Calculated properties

Crystal	System	Method	Remark	Mean bond distance of the stretching bonds [angstrom]
α-cristobalite SiO2(101) with 4.9 F per nm²	band of the Si-F stretch of F bonded to Si (mixed with the motion of the slab's own bonds; 8 modes per cell), 1.6 nm² surface cell	rev-vdW-DF2	-	1.586
clean 2×1-reconstructed Si(001) surface	band of the Si-H stretch of SiH bonded to C and two Si (one mode per cell) at the reacting site after the step SiH4(g) → SiH3* + H* (at the two atoms of one dimer (bare Si and bare C)), 2.4 nm² surface cell	rev-vdW-DF2	the product may have lower forms	1.507
β-Si3N4(0001) with 6.0 NH2 and 6.0 NH per nm²	band of the antisymmetric N-H stretch of weakly hydrogen-bonded NH2 bonded to Si (5 modes per cell) at the reacting site before the step N-H* + Hf(NEtMe)4 → N-Hf(NEtMe)3* + HNEtMe, 1.5 nm² cell	DFT-PBEsol	-	1.023